Simulation summary

According to B3LYP-D4/C-PCM, the first transition state in the aqueous cleavage of the Ge-Si bond of Ge(OSiH3)3-SiH3 (a cluster model of SiGe under its native oxide) by OH⁻ (3 further explicit waters, etchant at 1 mol/L, associative path; at this point: Ge-O forms and H transfer) has a Ge–Si(leaving group) distance of 2.378 Å, a modulus of the imaginary frequency ωi of 143 cm-1, a length of the forming Ge–O bond of 2.467 Å and an angle of the bond being formed to the leaving-group bond of 77 deg. At the B3LYP-D4/C-PCM level, the intermediate in the aqueous cleavage of the Ge-Si bond of GeH2(OH)-SiH3 (a cluster model of SiGe) by water (3 further explicit waters, in pure water, direct path with no adduct; at this point: with the bond broken and a new group on the center) shows a Ge–Si(leaving group) distance of 4.320 Å. According to B3LYP-D4/C-PCM, the intermediate in the aqueous oxidation of the Ge-Si bond of GeH2(SiH3)-SiH3 (a cluster model of SiGe) by HO2⁻ (2 further explicit waters, etchant at 1 mol/L, multistep oxidation; at this point: with the bond whole) has a Ge–Si(leaving group) distance of 2.592 Å. According to B3LYP-D4/C-PCM, the second transition state of water attack on the SiGe model cluster Ge(SiH3)2F-SiH3 in aqueous solution (Ge–Si cleavage pathway) (3 further explicit waters, in pure water, associative path; at this point: Ge-Si breaks and 2 H transfers) has a Ge–Si(leaving group) distance of 3.813 Å and a modulus of the imaginary frequency ωi of 812 cm-1. According to B3LYP-D4/C-PCM, the transition state in the aqueous oxidation of the Ge-Si bond of Ge(SiH3)(OH)2-SiH3 (a cluster model of SiGe) by Br2 (3 further explicit waters, etchant at 1 mol/L, one-step oxidation; at this point: Ge-Br forms, Si-Br forms, Ge-Si breaks and Br-Br breaks) has a Ge–Si(leaving group) distance of 2.619 Å, a modulus of the imaginary frequency ωi of 152 cm-1, a length of the forming Ge–Br bond of 2.971 Å and an angle of the bond being formed to the leaving-group bond of 62 deg. At the B3LYP-D4/C-PCM level, the intermediate in the aqueous cleavage of the Ge-Si bond of GeH2(SiH3)-SiH3 (a cluster model of SiGe) by HF with H3O⁺ (3 further explicit waters, etchant at 1 mol/L, its parts already together, direct path with no adduct; at this point: with the bond broken and a new group on the center) shows a Ge–Si(leaving group) distance of 3.647 Å, a Ge-F bond length (entering group) of 1.874 Å and an angle θ between the newly formed bond and the bond to the leaving group (LG) of 79 deg. According to B3LYP-D4/C-PCM, the second transition state in the aqueous oxidation of the Ge-Si bond of GeH2(SiH3)-SiH3 (a cluster model of SiGe) by HO2⁻ (1 further explicit water, etchant at 1 mol/L, multistep oxidation; at this point: Ge-O forms, Ge-Si breaks and O-O breaks) has a Ge–Si(leaving group) distance of 2.603 Å, a modulus of the imaginary frequency ωi of 415 cm-1, a length of the forming Ge–O bond of 2.646 Å and an angle of the bond being formed to the leaving-group bond of 39 deg. At the B3LYP-D4/C-PCM level, the first transition state in the aqueous oxidation of the Ge-Si bond of Ge(OSiH3)2(SiH3)-SiH3 (a cluster model of SiGe under its native oxide) by peracetic acid (3 further explicit waters, etchant at 1 mol/L, multistep oxidation; at this point: Ge-O forms and 3 H transfers) shows a Ge–Si(leaving group) distance of 2.404 Å, a modulus of the imaginary frequency ωi of 476 cm-1, a length of the forming Ge–O bond of 2.382 Å and an angle of the bond being formed to the leaving-group bond of 86 deg. At the B3LYP-D4/C-PCM level, the second transition state in the aqueous oxidation of the Ge-Si bond of Ge(SiH3)(OH)2-SiH3 (a cluster model of SiGe) by H2O2 with H3O⁺ (3 further explicit waters, etchant at 1 mol/L, its parts already together, multistep oxidation; at this point: Ge-Si breaks) shows a Ge–Si(leaving group) distance of 2.674 Å and a modulus of the imaginary frequency ωi of 218 cm-1. At the B3LYP-D4/C-PCM level, the transition state in the aqueous cleavage of the Ge-Si bond of Ge(OSiH3)(SiH3)2-SiH3 (a cluster model of SiGe under its native oxide) by water (3 further explicit waters, in pure water, direct path with no adduct; at this point: Ge-O forms, Ge-Si breaks and H transfer) shows a Ge–Si(leaving group) distance of 3.636 Å, a modulus of the imaginary frequency ωi of 131 cm-1, a length of the forming Ge–O bond of 1.914 Å and an angle of the bond being formed to the leaving-group bond of 60 deg. At the B3LYP-D4/C-PCM level, the first transition state in the aqueous cleavage of the Ge-Si bond of GeH-Si at a corner of a ten-atom cage cut from silicon and capped with H, as on a (111) face, with Si elsewhere (a cluster model of SiGe) by F⁻ (3 further explicit waters, etchant at 1 mol/L, direct path with no adduct; at this point: Ge-F forms, Ge-O forms and Ge-Si breaks) shows a Ge–Si(leaving group) distance of 4.222 Å and a modulus of the imaginary frequency ωi of 58 cm-1. According to B3LYP-D4/C-PCM, the first transition state (TS1) for OH⁻ attack on Ge(GeH3)2(OH)-SiH3 (a cluster representing SiGe) leading to Ge–Si bond rupture in water (3 further explicit waters, etchant at 1 mol/L, associative path; at this point: Ge-O forms and H transfer) has a Ge–Si(leaving group) distance of 2.385 Å, a modulus of the imaginary frequency ωi of 819 cm-1, a length of the forming Ge–O bond of 2.755 Å and an angle of the bond being formed to the leaving-group bond of 74 deg. According to B3LYP-D4/C-PCM, the second TS in the Ge-Si bond-breaking reaction of the SiGe model cluster GeH3-SiH3 with OH⁻(aq) (3 further explicit waters, etchant at 1 mol/L, direct path with no adduct; at this point: H transfer) has a Ge–Si(leaving group) distance of 4.162 Å and a modulus of the imaginary frequency ωi of 1190 cm-1. According to B3LYP-D4/C-PCM, the second transition state in the aqueous oxidation of the Ge-Si bond of Ge(SiH3)(OH)2-SiH3 (a cluster model of SiGe) by HOCl (3 further explicit waters, etchant at 1 mol/L, multistep oxidation; at this point: H transfer) has a Ge–Si(leaving group) distance of 2.715 Å and a modulus of the imaginary frequency ωi of 446 cm-1. At the B3LYP-D4/C-PCM level, the third transition state in the aqueous oxidation of the Ge-Si bond of GeH(SiH3)(OH)-SiH3 (a cluster model of SiGe) by H2O2 (3 further explicit waters, etchant at 1 mol/L, multistep oxidation; at this point: Ge-O forms and O-O breaks) shows a Ge–Si(leaving group) distance of 4.877 Å, a modulus of the imaginary frequency ωi of 377 cm-1, a length of the forming Ge–O bond of 2.685 Å and an angle of the bond being formed to the leaving-group bond of 21 deg. According to B3LYP-D4/C-PCM, the second intermediate in the aqueous oxidation of the Ge-Si bond of Ge(OH)2F-SiH3 (a cluster model of SiGe) by H2O2 (3 further explicit waters, etchant at 1 mol/L, multistep oxidation; at this point: with the bond broken and nothing in its place) has a Ge–Si(leaving group) distance of 4.971 Å. According to B3LYP-D4/C-PCM, the first Ge-Si hydrolysis transition state (SiGe cluster model GeH(GeH3)(SiH3)-SiH3, aqueous) (3 further explicit waters, in pure water, direct path with no adduct; at this point: Ge-O forms and Ge-Si breaks) has a Ge–Si(leaving group) distance of 3.332 Å, a modulus of the imaginary frequency ωi of 169 cm-1, a length of the forming Ge–O bond of 1.993 Å and an angle of the bond being formed to the leaving-group bond of 153 deg. At the B3LYP-D4/C-PCM level, the third transition state in the aqueous oxidation of the Ge-Si bond of Ge(OH)3-SiH3 (a cluster model of SiGe) by peracetic acid (3 further explicit waters, etchant at 1 mol/L, multistep oxidation; at this point: Ge-Si breaks) shows a Ge–Si(leaving group) distance of 2.542 Å and a modulus of the imaginary frequency ωi of 141 cm-1. At the B3LYP-D4/C-PCM level, the intermediate of the aqueous Ge(SiH3)(OH)2-SiH3 + HF2⁻ reaction (Ge–Si cleavage, SiGe cluster model) (2 further explicit waters, etchant at 1 mol/L, associative path; at this point: adduct) shows a Ge–Si(leaving group) distance of 2.398 Å, a Ge-F bond length (entering group) of 2.011 Å and an angle θ between the newly formed bond and the bond to the leaving group (LG) of 92 deg. At the B3LYP-D4/C-PCM level, the third transition state in the aqueous cleavage of the Ge-Si bond of Ge(OSiH3)(SiH3)2-SiH3 (a cluster model of SiGe under its native oxide) by F⁻ (3 further explicit waters, etchant at 1 mol/L, associative path; at this point: H transfer) shows a Ge–Si(leaving group) distance of 4.145 Å and a modulus of the imaginary frequency ωi of 994 cm-1. At the ωB97X-D3(BJ) level, gaseous Ge(SiH3)2⁺ (doublet, cation of: bis(silyl)germanium) shows a germanium–silicon distance (centre to ligand) of 2.416 Å and a silicon–germanium–silicon angle of 127 deg. At the B3LYP-D4/C-PCM level, the first intermediate in the aqueous oxidation of the Ge-Si bond of Ge(SiH3)(OH)2-SiH3 (a cluster model of SiGe) by H2O2 (1 further explicit water, etchant at 1 mol/L, multistep oxidation; at this point: with the bond whole) shows a Ge–Si(leaving group) distance of 2.462 Å. At the B3LYP-D4/C-PCM level, the intermediate (IM) on the aqueous-phase pathway for Ge–Si bond breaking by HF in the GeF3-SiH3 cluster model of SiGe (3 further explicit waters, etchant at 1 mol/L, associative path; at this point: adduct) shows a Ge–Si(leaving group) distance of 2.396 Å. At the B3LYP-D4/C-PCM level, the second transition state in the aqueous cleavage of the Ge-Si bond of Ge(SiH3)(OH)2-SiH3 (a cluster model of SiGe) by HF2⁻ with NH4⁺ (3 further explicit waters, etchant at 1 mol/L, its parts already together, associative path; at this point: Ge-Si breaks) shows a Ge–Si(leaving group) distance of 3.645 Å and a modulus of the imaginary frequency ωi of 54 cm-1. At the B3LYP-D4/C-PCM level, the third intermediate in the aqueous oxidation of the Ge-Si bond of Ge(OH)3-SiH3 (a cluster model of SiGe) by HO2⁻ (3 further explicit waters, etchant at 1 mol/L, multistep oxidation; at this point: with the bond broken and nothing in its place) shows a Ge–Si(leaving group) distance of 4.840 Å. At the B3LYP-D4/C-PCM level, TS2 for NH3-assisted Ge–Si hydrolysis of Ge(SiH3)(OH)2-SiH3 (SiGe cluster model) in water (3 further explicit waters, etchant at 1 mol/L, associative path; at this point: Ge-Si breaks) (remark: the vibrations don't confirm a saddle) shows a Ge–Si(leaving group) distance of 3.559 Å and a modulus of the imaginary frequency ωi of 22 cm-1. At the B3LYP-D4/C-PCM level, the first intermediate in the aqueous oxidation of the Ge-Si bond of GeH(GeH3)(SiH3)-SiH3 (a cluster model of SiGe) by HO2⁻ (3 further explicit waters, etchant at 1 mol/L, multistep oxidation; at this point: with the bond whole) shows a Ge–Si(leaving group) distance of 2.638 Å. At the B3LYP-D4/C-PCM level, the intermediate of the aqueous Ge(SiH3)2(OH)-SiH3 + OH⁻ reaction (Ge–Si cleavage, SiGe cluster model) (3 further explicit waters, etchant at 1 mol/L, direct path with no adduct; at this point: with the bond broken and a new group on the center) shows a Ge–Si(leaving group) distance of 4.149 Å. At the ωB97X-D3(BJ) level, gaseous Ge(SiMe3)Cl3⁺ (doublet, cation of: trichloro(trimethylsilyl)germane) shows a Ge–Si separation of 2.666 Å, a germanium–chlorine distance (centre to ligand) of 2.091 Å, a chlorine–germanium–chlorine angle of 114 deg and an angle Cl-Ge-Si of 104 deg. According to B3LYP-D4/C-PCM, the first transition structure for scission of the Ge-Si bond of GeH2(SiH3)-SiH3, a molecular model of SiGe, by the F⁻ ion in water (3 further explicit waters, etchant at 1 mol/L, direct path with no adduct; at this point: Ge-F forms, Ge-O forms and Ge-Si breaks) has a Ge–Si(leaving group) distance of 3.986 Å and a modulus of the imaginary frequency ωi of 66 cm-1. According to B3LYP-D4/C-PCM, the first transition state (TS1) for OH⁻ attack on Ge(SiH3)(OH)2-SiH3 (a cluster representing SiGe) leading to Ge–Si bond rupture in water (3 further explicit waters, etchant at 1 mol/L, associative path; at this point: Ge-O forms and H transfer) has a Ge–Si(leaving group) distance of 2.387 Å, a modulus of the imaginary frequency ωi of 846 cm-1, a length of the forming Ge–O bond of 2.638 Å and an angle of the bond being formed to the leaving-group bond of 74 deg. According to B3LYP-D4/C-PCM, the third intermediate in the aqueous oxidation of the Ge-Si bond of GeH2(SiH3)-SiH3 (a cluster model of SiGe) by H2O2 with F⁻ (3 further explicit waters, etchant at 1 mol/L, its parts already together, multistep oxidation; at this point: with the bond broken and nothing in its place) has a Ge–Si(leaving group) distance of 4.454 Å.